vdW-DF predicts that SnSiGeO6 in P1 has a mean atomic volume of 14.9 Å3/atom. DFT-LDA predicts that a (11-20) slab of ordered AlAs0.5P0.5 in P3m1 (5.9 Å thick layer) has an EA of 4.71 eV. revPBE gives the (110) surface of MoGeSi in I4mm (4.6 Å film) a D(E) averaged from about 0.2 eV below to about 0.2 eV above EF of 0.683 states/eV per atom. DFT (PBEsol) gives Fe2SeO6 in P4_2/mnm (remark: not the ground state) a D(E) averaged from about 0.4 eV below to about 0.4 eV above EF of 0.501 states/eV per atom, a spin polarization near EF of -49.45 % and a largest local spin magnetic moment μ_spin of 1.213 μ_B. DFT (PBE) gives NaLiSiH6 in F-43m a calculated widest band gap in the vicinity of the Fermi level of 1.545 eV and a calculated HOMO-LUMO energy gap ΔEHL of 1.545 eV. DFT (PBEsol) gives Au on the Fe site (Au_Fe) (next to 4 Co, 4 Fe and 4 Ni) in Fe5Co2PtNi2 in P4mm (20% Au-doped) (remark: doubtful) a unit-cell parameter c of 16.68 Å. DFT (r2SCAN) gives Mo substituting for Ti in TiNbC2 in R-3m (1 in 7) a D(E) averaged from about 0.4 eV below to about 0.4 eV above EF of 0.320 states/eV per atom. LAK predicts that the (100) surface of RbO in Immm (12.5 Å film) has a valence band maximum below the vacuum level of 2.14 eV. DFT (PBE) predicts that CuPt-ordered In0.5Ga0.5Sb in R3m has an a-axis lattice constant of 4.545 Å, a unit-cell parameter c of 22.31 Å, a density of 5.342 g/cm^3, a mean nearest-neighbor separation of 2.740 Å and a shortest interatomic distance d_min of 2.692 Å. DFT (r2SCAN) gives the (010) surface of monoclinic ZrO2 in P21/c (5.2 Å film) an EA of 1.34 eV. In experiments on ZrO2 (phase not stated), the electron affinity is 2.07 eV. BLYP predicts that a (11-20) slab of HfMoN2 in P-6m2 (6.0 Å thick layer) has a workfunction of 3.31 eV. rSCAN gives Na3LiNb4O12 in R3 (remark: doubtful: it includes the strain energy of another functional's geometry) a formation energy per atom of -2.81 eV/atom. DFT (PBE) predicts that a sheet of InGa3Te2SeS has a formation energy per atom of -0.44 eV/atom. HSEsol predicts that a (110) slab of ordered Hf0.5Ti0.5O2 in I4_1md (9.4 Å thick layer) has an EA of 4.18 eV. rVV10 predicts that a sheet of VMoO5 in P4/n (1 layer) has a net spin moment of 0.14 μB per atom. DFT (PBE) predicts that HfVO4 in Cmmm has an a-axis lattice constant of 6.574 Å, a b of 6.658 Å, a unit-cell parameter c of 3.121 Å, a density of 7.134 g/cm^3, a mean nearest-neighbor separation of 1.971 Å and an avg. distance from Hf to its 6 NNs of 2.080 Å. DFT-LDA gives a (100) slab of In3P2Sb in I-4m2 (8.6 Å thick layer) a valence band maximum below the vacuum level of 4.90 eV. PBE+D3(BJ) gives Pb3SiGe2Cl18 in R32 a density of 3.295 g/cm^3, a mean nearest-neighbor separation of 2.373 Å, an a-axis lattice constant of 11.80 Å, a unit-cell parameter c of 17.97 Å, an avg. distance from Ge to its 6 NNs of 2.332 Å and an avg. distance from Si to its 6 NNs of 2.236 Å. DFT (PBEsol) gives Si8Ge6SnC in Cm a formation energy per atom of 0.19 eV/atom. DFT (PBEsol) predicts that the (110) surface of rock-salt NbC in Fm-3m (14.3 Å film) has a workfunction of 3.99 eV. Experimentally, NbC (Fm-3m) has a work function of 4.02 eV (298 K). DFT-LDA gives Pt3Se4S2 in R3 (remark: doubtful) a D(E) averaged from about 0.2 eV below to about 0.2 eV above EF of 0.185 states/eV per atom. DFT (PBEsol) gives ZrVTeS7 in P1 a density of 4.276 g/cm^3, a mean nearest-neighbor separation of 2.301 Å, an a-axis lattice constant of 5.380 Å, a b of 5.680 Å, a unit-cell parameter c of 6.287 Å and an avg. distance from Te to its 3 NNs of 2.714 Å. DFT (PBEsol) gives a (0001) slab of Co (ca. 10 Å thick, outermost cobalt exchanged for palladium) a D(E) averaged from about 0.2 eV below to about 0.2 eV above EF of 1.065 states/eV per atom, a spin polarization near EF of -65.03 % and a largest local spin magnetic moment μ_spin of 1.784 μ_B. DFT (PBEsol) predicts that a neutral Sc-on-Hg antisite defect (site 1 of 2) in hexagonal Hg6ScZr in No. 187 (24-atom cell, chemical potentials of the pure elements) has a defect formation energy of -0.30 eV.